1. 4H-SiC (P63mc), vacancy of Si next to interstitial H, 4H polytype, charge -3, Cs symmetry, local vibrational mode: the 3rd highest of 3 found about its light atoms, a bend or wag of H across its bond to C: r2SCAN (remark: further local modes may be missing) harmonic wavenumber ν̃ 1025 cm⁻¹, harmonic frequency with ¹³C replacing one ¹²C atom 1.10 Å from the defect's H 1017 cm⁻¹
2. low-density amorphous structure of InGaZnO$_4$ at 4.75 grams per cubic centimetre, Ga atom (bonded to 4 O; 3.47 Å from the defect) at interstitial H (charge -1; as a hydroxyl; nearest metals Zn at 2.5 Å, In at 2.8 Å, Ga at 2.9 Å, In at 2.9 Å and Ga at 3.5 Å): r2SCAN (remark: not checked against measurements; a learned potential made the glass; it may ionize in a larger cell; metals trap two of the electrons, and in HSE06 such forms are almost never as stable as charge +1; includes a lasting rearrangement of the glass; without the cell's charged background, about 0.2 eV higher per unit of positive charge; with the core hole its sign may differ) Ga 1s binding energy shift without final-state effects, relative to the Ga average in the defect-free film -0.15 eV, initial-state gallium 1s core-electron binding energy minus that of the same atom without the defect 0.21 eV
3. molybdenum phosphide (#187), unsupported 0.8-nm-thick nanosheet with (0001) faces, made, 5-atomic-layer slab, Mo termination on both surfaces, ordered O overlayer adsorbed on the upper one at a coverage of 5.5 atoms/nm², 300 K, current ∥ [11$\bar{2}$0]: r2SCAN (remark: not checked against measurements) Sharvin conductance per unit width 5.86 G₀/nm, area-specific ballistic conductance G$_{bal}$/A 0.572 ×10¹⁵ S/m², per-area ballistic conductance ratio (G/A)/(G/A)_bulk 0.953, fraction of bulk conductivity at the same constant scattering time 0.388
4. initially unpassivated InP(110) with hydrogen adsorbed to an areal density of 16.3 atoms/nm², surface unit cell of 1.47 nm²: r2SCAN+rVV10 (remark: a rebuilt layer, which a real surface needn't reach; this method missed its lab check on level shifts) vacuum potential energy step change from the unmodified surface, relative to the deep-slab potential -1.21 eV
5. hydrogen interstitial defect in a-In-Zn-O, In/Zn = 5/1, in charge state +1, bonded as H–O(Zn)(In)2 with O–Zn 1.99 Å and O–In 2.18, 2.36 Å, next O 1.67 Å from H: r2SCAN (remark: a learned potential made the glass; this method's wavenumbers just missed their lab check) harmonic wavenumber of the O–H stretching mode 3000 cm⁻¹, R_O-H 1.001 Å, q$_{Bader}$(H) 0.61 e
6. complexation of aqueous [VOF$_3$(H$_2$O)$_2$] by HF to form [VOF$_3$(HF)(H$_2$O)] with loss of H$_2$O: LC-ωPBE-D3(BJ)/SMD//B3LYP-D4 with no outer waters (remark: not checked against measurements, and ωB97M-V/SMD's mean absolute error on binding constants is 8.1 log units) logarithm of the equilibrium constant (log_10 K) at 25 °C -2.8
7. the aqueous cleavage of the Si-O bond of Si(OH)3-OAl(OH)2(H2O) (a cluster model of a silicate of Al) by acid hydrolysis with H3O⁺, 3 further explicit waters, etchant at 1 mol/L, associative path: ωB97M-V/C-PCM//B3LYP-D4 (remark: this method missed its lab check; the metal has fewer neighbors than in many solids, so may react far more easily than its film; the metal may hold too few waters; forms with a further bridge, which can be much lower, were left out) ΔG‡(25 °C, largest rise from reactants or any earlier minimum) 78.9 kJ mol⁻¹, log10 of the per-bond transition state theory rate in s⁻¹ at 25 °C in 1 M etchant -1.0
8. reaction Ru(dmbd)(CO)3* → Ru(dmbd)(CO)2* + CO* on Al-terminated RuAl(100), dmbd: 2,3-dimethylbutadiene: RPBE//rev-vdW-DF2 (remark: this method puts whole depositions too far uphill) surface reaction energy ΔE, each adsorbate in its own cell -1.13 eV
9. quartz (silica) (#154), substitutional selenium on the oxygen site, q = +1, S = 1/2, approximately C1 symmetry: HSE06 spin population summed over all O atoms 0.18 electrons, spin population summed over all Se atoms 0.82 electrons, spin population summed over all Si atoms 0.00 electrons
10. SiH$_2$N(CH$_3$)$_2$ on the Si-terminated (111) surface of CoSi$_2$: RPBE//rev-vdW-DF2 (remark: the same calculation in rev-vdW-DF2 missed its lab check) reaction energy of formation from gaseous CH$_4$, NH$_3$, SiH$_4$ and H$_2$ 1.36 eV
11. dissociative (e,2e) ionization of gas-phase Pd(OH) to Pd⁺ and neutral OH: r2SCAN-D4//ωB97X-D3(BJ) (remark: not checked against measurements) thermodynamic energy threshold E$_{thr}$ at 0 K 10.93 eV
12. amorphous In-Ga-Zn oxide (In:Ga:Zn = 4:1:1), O atom (bonded to 4 In; 3.23 Å from the defect) at interstitial H (charge -1; as a hydroxyl; nearest metals In at 2.4 Å, Zn at 2.5 Å, In at 2.5 Å, In at 2.8 Å and In at 2.9 Å): LAK on r2SCAN geometries (remark: such values missed their lab check; a learned potential made the glass; metals trap two of the electrons, and in HSE06 such forms are almost never as stable as charge +1; includes a lasting rearrangement of the glass) C_Q(¹⁷O) 0.99 MHz
13. reaction N2* → 2 N* on Si/Ti-terminated C54-TiSi2(131) (axes a < b < c): harmonic transition-state theory on optB88-vdW//rev-vdW-DF2 (remark: the same calculation in rev-vdW-DF2 missed its lab check on barriers) log10 of the forward rate coefficient in s⁻¹ at 200 °C 6.5, log10 of the forward rate coefficient in s⁻¹ at 300 °C 7.6, log10 of the forward rate coefficient in s⁻¹ at 400 °C 8.4, log10 k$_b$ (s⁻¹ per site, unit coverages) at 300 °C -14.1, log10 γ at 300 °C, γ = reaction probability per gas-surface collision -1.8
14. amorphous Y$_2$O$_3$ on an amorphous SiO$_2$ substrate, O atom (bonded to 1 Si at 1.65 Å and 2 Y at 2.25 to 2.28 Å; 1.0 Å into the amorphous Y2O3 from the interface) in a stack: HSE06 ΔSCF (remark: atoms' shifts narrowly missed their lab check; one small model of the interface) core-level shift (CLS) of O 1s from its mean binding energy at interior sites of the amorphous Y$_2$O$_3$ 1.67 eV
15. c-boron nitride, oxygen–carbon defect pair (O$_{N}$–C$_{B}$), charge 0, atom: O with 3 B at 1.51 Å, part of the defect: PBEsol ΔSCF on r2SCAN geometries (remark: such values missed their lab check) O 1s core-level binding energy shift relative to substitutional O on the N site in charge state +1 -2.10 eV
16. wurtzite CoO(0001) with 5.7 bridging OH per nm² (a model of native cobalt oxide), reaction Ru(EtCp)2 → C14H17Ru* + H* (by C-H scission, and then H2O leaves to the gas; Ru(EtCp)2 = bis(ethylcyclopentadienyl)ruthenium) at a full inhibitor layer of aniline (bound by aniline + OH* → C6H6N* + H2O; 3.6 per nm²), less one molecule per cell,, A = 1.40 nm², P = 10 Pa: transition-state theory on HSE06-D3(BJ)//r2SCAN+rVV10 (remark: not checked against measurements; other bonds change too; the reference layer relaxed to a lower form; with estimated vibrations) k$_B$ T² d ln k$_{des}$/dT for the gaseous product at 250 °C 1.24 eV, log10 of the desorption rate constant of the gaseous product in s⁻¹ at 250 °C 5.2